DFT results

amorphous-phase SiO<sub>2</sub>, θ(F) = 4.1 nm⁻², etch step (*O)2SiF2 + Cl(g) → (*O)SiClF2 + *O• (Cl• breaking the Si-O back bond, from the Si side; once the site has reacted with 1 HF), four-coordinate silicon site, initial bond distances 1.56 and 1.57 Å to fluorine, 1.60 and 1.60 Å to oxygen, 1.45 nm² cell / rev-vdW-DF2//r2SCAN+rVV10 (remark: r2SCAN+rVV10 missed its lab check on barriers; one patch of a glass that a learned potential made; one site of one small amorphous model; semilocal DFT tends to lower or remove radicals' barriers; the surface is metastable, as it has a lower form) / activation barrier relative to the adsorbed state: 1.20 eV / overall barrier height, max(E<sub>j</sub> − E<sub>i</sub>) for state j after state i: 1.23 eV
(110)-oriented Si with an otherwise H-saturated surface, reaction Ga(CH3)2* + H* → GaCH3* + CH4(g) (elimination from an adsorbed fragment; the group's CH3 leaves with the other site's H, and its Ga atom bonds to that site) at two bonded surface atoms (Si-Ga(CH3)2 and Si-H), simulation box cross-sectional area: 1.25 nm2 / r2SCAN+rVV10 (remark: not checked against measurements) / activation energy E<sub>a</sub>: 2.02 eV / activation barrier for the reverse reaction, starting from the adsorbed products: 1.20 eV
dimerized Ge(100)-(2×1) with one terminal Ge-F bond per dimer atom, etch step F2(g) → F (on a further Ge and a further Ge) + F (on the site's neighbour Ge), with the surface's Ge-Ge parted (the first reaction of F2 near the Ge-Ge back bond of (*Ge)2(*GeF)GeF), simulation box with 1.28 nm² in-plane area / rev-vdW-DF2//r2SCAN+rVV10 (remark: r2SCAN+rVV10 missed its lab check on barriers; another bond may react more easily) / activation barrier relative to the adsorbed reactants: 0.01 eV / E<sub>TS</sub> (relative to separated reactants): -0.18 eV / backward activation energy E<sub>a</sub>,b: 4.50 eV / E<sub>a</sub>,overall (largest value of later-state energy minus earlier-state energy): 0.01 eV
amorphous Si2N2O with 1.7 NH2, 3.4 OH and 3.4 NH per nm², etch step (*NH)2(*O)SiF + HF(g) + H2O(g) → (*NH)(*O)SiF2 + *NH2 + H2O(g) (HF breaking the Si-N back bond, with H2O as the proton's relay), at the Si that starts bonded to F at 1.59, O at 1.64, N at 1.69 and N at 1.71 Å, whose 1.71 Å bond breaks, 1.18 nm² cell / rev-vdW-DF2//r2SCAN+rVV10 (remark: r2SCAN+rVV10 missed its lab check on barriers; a higher saddle may lie on the way; a proton is already shared or passed in the adsorbed state; its edge-sharing tetrahedra may be unusually reactive; one patch of a glass that a learned potential made; one site of one small amorphous model; the surface is metastable, as it has a lower form) / activation barrier relative to the adsorbed reactants: 1.21 eV
GeS<sub>2</sub> in the amorphous state, reaction Ge-S + HCl → Ge-Cl + H-S of one molecule with one Ge-S bond, for the bond with the lowest-energy transition state found / r2SCAN on r2SCAN+rVV10 geometries (remark: barely checked against measurements; a learned potential made the glass; probably about 0.2 eV too low, to judge by coupled cluster on molecules; the molecule may have easier ways to react; the attacked bond doesn't fully break) / activation energy relative to the molecule's lowest-energy state next to the bond: 0.05 eV
β-Si<sub>3</sub>N<sub>4</sub>(0001) surface with 6.0 NH<sub>2</sub> groups and 6.0 NH groups per nm², etch step (*N)2(*NH)HfF + HF(g) → (*N)2HfF2···*NH2 (HF adding across the Hf-N back bond (to *NH); Hf in place of the reacting Si atom; the site also has a dative bond to *NH), simulation box with 1.50 nm² in-plane area / HSE06-D3(BJ)//r2SCAN+rVV10 (remark: r2SCAN+rVV10 missed its lab check on barriers) / activation barrier relative to the adsorbed reactants: 0.68 eV / E<sub>TS</sub> (relative to separated reactants): -0.02 eV / backward activation energy E<sub>a</sub>,b: 1.51 eV / E<sub>a</sub>,overall (largest value of later-state energy minus earlier-state energy): 0.68 eV
dimerized Si<sub>0.5</sub>Ge<sub>0.5</sub>(100)-(2×1) with all dimer atoms singly capped by hydrogen, etch step (*Ge)2(*SiH)Ge• + CF4(g) → (*Ge)2(*SiH)GeF + CF3(g) (the dangling bond taking F from CF4), simulation box with 1.22 nm² in-plane area / rev-vdW-DF2//r2SCAN+rVV10 (remark: r2SCAN+rVV10 missed its lab check on barriers; one random arrangement of the alloy; semilocal DFT tends to lower or remove radicals' barriers) / activation barrier relative to the adsorbed reactants: 1.28 eV / E<sub>TS</sub> (relative to separated reactants): 1.12 eV / E<sub>a</sub>,rev (from adsorbed products): 0.61 eV / ΔE<sub>overall</sub> (maximum of later-state minus earlier-state energy, incl. desorption): 1.28 eV
bare α-Al2O3(0001), reaction Zr(NEtMe)4 → Zr(NEtMe)3* + NEtMe* (dissociative adsorption), simulation box cross-sectional area: 1.37 nm2 / HSE06-D3(BJ)//r2SCAN+rVV10 (remark: r2SCAN+rVV10 missed its lab check on barriers) / energy barrier relative to the adsorbed reactants: 0.75 eV / energy of the transition state with respect to the infinitely separated reactants: -6.07 eV / barrier ΔE‡ to the back reaction: 0.08 eV
amorphous InGaZnO<sub>4</sub> surface bearing 6.9 OH groups per nm², reaction O-H* + O-SiH2I* → (O)2SiH2* + HI (later ligand exchange; following O-H* + SiH2I2 → O-SiH2I* + HI; the grafted Si is bonded to one O of the surface), slab model with a 1.16 nm² lateral cell / rev-vdW-DF2//r2SCAN+rVV10 (remark: r2SCAN+rVV10 missed its lab check on barriers; one patch of a glass that a learned potential made; the forward barrier counts from a state in which a bond has already changed; the saddle may be that of another motion) / reaction barrier, largest energy increase from a minimum to a saddle: 0.54 eV / ΔE‡_rev (referenced to an intermediate): 1.05 eV / ΔE‡_overall, largest rise from any state to a subsequent one, desorption step included: 0.85 eV
clean (110) surface of GaAs, reaction Zn(C2H5)2(g) → ZnC2H5* + C2H5* (dissociative adsorption; ZnC2H5 goes to the As atom and C2H5 to the Ga atom) at two top atoms that face each other across a trough (bare Ga and bare As), slab model with a 1.35 nm² lateral cell / r2SCAN+rVV10 (remark: this method missed its lab check on barriers) / activation barrier relative to the adsorbed state: 0.06 eV / TS energy vs. separated reactants: -0.94 eV / ΔE‡_rev: 0.22 eV / overall kinetic barrier (largest cumulative energy climb between any state and a later one): 0.06 eV
ZnF<sub>2</sub> (110) surface, ligand transfer F* + Hacac → acac* + HF, which hands acac to a top Zn atom (originally bonded to 5 F), periodic surface cell, 1.65 nm² in area / HSE06-D3(BJ)//r2SCAN+rVV10 (remark: r2SCAN+rVV10 missed its lab check on barriers; a lower path may exist) / activation barrier relative to the adsorbed state: 0.97 eV / E<sub>TS</sub> relative to the separated reactants: -0.60 eV / reverse activation barrier relative to the adsorbed products: 0.05 eV
hydroxylated monoclinic-phase HfO<sub>2</sub>(-111) at 2.3 terminal plus 2.3 bridging OH per nm², reaction O-ZrCl3* + H2O → O-ZrCl2(OH)* + HCl (co-reactant's ligand exchange; following O-H* + ZrCl4 → O-ZrCl3* + HCl; the grafted Zr is bonded to two O and one OH of the surface), simulation box cross-sectional area: 1.31 nm2 / RPBE//r2SCAN+rVV10 (remark: r2SCAN+rVV10 missed its lab check on barriers; a higher saddle may lie on the way; the barrier may be largely the molecule's release from another site) / energy barrier relative to the adsorbed reactants: 1.20 eV / energy of the transition state with respect to the infinitely separated reactants: 0.44 eV / activation barrier for the reverse reaction, starting from the adsorbed products: 0.06 eV / effective activation barrier E<sub>eff</sub> (maximum height of any state above any preceding state, desorption included): 1.20 eV
wurtzite-structured ZnO(10-10) with no adsorbates, reaction GaMe3 → GaMe2* + Me* (dissociative adsorption), slab model with a 1.34 nm² lateral cell / rev-vdW-DF2//r2SCAN+rVV10 (remark: r2SCAN+rVV10 missed its lab check on barriers; a lower path may exist) / activation barrier relative to the adsorbed state: 0.47 eV / TS energy vs. separated reactants: -1.01 eV / ΔE‡_rev: 0.54 eV
5-fold site on the ScF<sub>3</sub>(100) surface, ligand transfer F* + Ga(CH3)3 → CH3* + GaF(CH3)2, which hands CH3 to a top Sc atom (originally bonded to 5 F), periodic surface cell, 1.62 nm² in area / rev-vdW-DF2//r2SCAN+rVV10 (remark: r2SCAN+rVV10 missed its lab check on barriers; a lower path may exist) / activation barrier relative to the adsorbed state: 1.16 eV / E<sub>TS</sub> relative to the separated reactants: 0.14 eV / reverse activation barrier relative to the adsorbed products: 0.15 eV / max_(i<j) (E<sub>j</sub> − E<sub>i</sub>) along the reaction path, including desorption: 2.44 eV
otherwise H-covered Ge(001)-2×1, reaction Ge2H6(g) → Ge2H5* + H* (dissociative adsorption; Ge2H5 goes to the Ge atom and H to the Sn atom) at the two atoms of one dimer (bare Ge and bare Sn), 2.56 nm² cell / HSE06-D3(BJ)//r2SCAN+rVV10 with a ωB97M-V cluster correction (remark: r2SCAN+rVV10 missed its lab check on barriers) / activation barrier relative to the adsorbed state: 1.27 eV / TS energy vs. separated reactants: 0.60 eV / ΔE‡_rev: 2.28 eV / overall kinetic barrier (largest cumulative energy climb between any state and a later one): 1.27 eV
GaN(10-10) with all outermost Ga and N atoms singly capped by F and H respectively, etch step *GaF + HF(g) → *GaF-F + H (on 1 N) (HF splitting its H-F bond), simulation box with 0.99 nm² in-plane area / r2SCAN+rVV10 (remark: not checked against measurements; a higher saddle may lie on the way; the saddle covers only a later part of the step) / activation barrier relative to the adsorbed reactants: 1.72 eV / E<sub>TS</sub> (relative to separated reactants): 1.09 eV
H-precovered AlN(0001), reaction site excepted, reaction C2H5* → H* + C2H4(g) (β-hydride elimination; the group's β H atom goes to a surface Al atom that is two bonds from its site) at two neighbouring top atoms (Al-C2H5 and Al-H), fractional H surface coverage 0.75, slab supercell with 1.00 nm² surface area per side / HSE06-D3(BJ)//r2SCAN+rVV10 (remark: not checked against measurements) / barrier height: 1.04 eV / E<sub>a</sub>,rev (from adsorbed products): 0.01 eV / ΔE‡_overall, largest rise from any state to a subsequent one, desorption step included: 2.24 eV